DFT results

Compound, Space group, Case, Theory, Volume [Å^3/atom]
In3Sc5Ba2O2, I4/mmm, -, r2SCAN, 23.8
AgLiSiS3, P2_1, NSP calculation, r2SCAN+rVV10, 20.2
Pd2Ir3Ta, P4mm, -, r2SCAN, 14.9
NbInN2, P6_3/mmc, -, HSEsol, 11.1
Cs2Sc15In14Te31, R3, -, r2SCAN+rVV10, 30.9
NaLi6CaCo10Al12, P4mm, -, r2SCAN, 15.7
FeSi22O48P, P1, -, PBE0, 13.2
Ag4TeSe5, I4/m, -, r2SCAN, 21.9